[a learned potential, Reuss's bound at 300 K, on a structure that the potential relaxed and DFT didn't] Li2MnZr2I12 (space group P-31m): Reuss bulk modulus at 300 K from a machine-learning interatomic potential = 14 GPa
[a learned potential, Reuss's bound at 300 K, on a structure that the potential relaxed and DFT didn't] Cu2Ge2SiAs4 (space group I-4m2): Reuss bulk modulus at 300 K from a machine-learning interatomic potential = 76.8 GPa
[PET-OMAD, Reuss's bound at 300 K (on a structure that the potential relaxed and DFT didn't)] ordered Na0.5Li0.5Bi (space group P4/mmm): Reuss bulk modulus at 300 K from a machine-learning interatomic potential = 30 GPa
[PET-OMat, Reuss's bound at 300 K (on a structure that the potential relaxed and DFT didn't)] Ca2PdCu2Zn4 (space group C2/m): Reuss bulk modulus at 300 K from a machine-learning interatomic potential = 60 GPa
[a learned potential, Reuss's bound at 300 K, on a structure that the potential relaxed and DFT didn't] TbTl7 (space group Fm-3m): Reuss bulk modulus at 300 K from a machine-learning interatomic potential = 41.8 GPa
[PET-OMAD, Reuss's bound at 300 K, on a structure that the potential relaxed and DFT didn't] LiMg (space group Pm-3m): Reuss bulk modulus at 300 K from a machine-learning interatomic potential = 22.4 GPa
[a learned potential, Reuss's bound at 300 K, on a structure that the potential relaxed and DFT didn't] Ca5Pd6Ge6 (space group Im-3m): Reuss bulk modulus at 300 K from a machine-learning interatomic potential = 78 GPa
[a learned potential, Reuss's bound at 300 K, on a structure that the potential relaxed and DFT didn't] Li3In (space group Fm-3m): Reuss bulk modulus at 300 K from a machine-learning interatomic potential = 22.6 GPa
[a learned potential, Reuss's bound at 300 K, on a structure that the potential relaxed and DFT didn't] Pd2Sn (space group Pnma): Reuss bulk modulus at 300 K from a machine-learning interatomic potential = 149.8 GPa
[a learned potential, Reuss's bound at 300 K, on a structure that the potential relaxed and DFT didn't] ErCdGa3 (space group Imma): Reuss bulk modulus at 300 K from a machine-learning interatomic potential = 69.5 GPa
[a learned potential, Reuss's bound at 300 K, on a structure that the potential relaxed and DFT didn't] Be(CN)2 (space group P-43m): Reuss bulk modulus at 300 K from a machine-learning interatomic potential = 62.7 GPa
[a learned potential, Reuss's bound at 300 K, on a structure that the potential relaxed and DFT didn't] Zr3Ta2Al3B (space group P63/mcm): Reuss bulk modulus at 300 K from a machine-learning interatomic potential = 139.6 GPa